* DyMg3 (Fm-3m): PBE (remark: 4f moments left out) net magnetization 0.00 μ_B/atom
* PtSeS (P3m1): r2SCAN net magnetization 0.00 μ_B/atom
* NiAs-type MgTe (P63/mmc): r2SCAN+rVV10 net magnetization 0.00 μ_B/atom
* PaOs2Si2 (I4/mmm): PBEsol net magnetization 0.00 μ_B/atom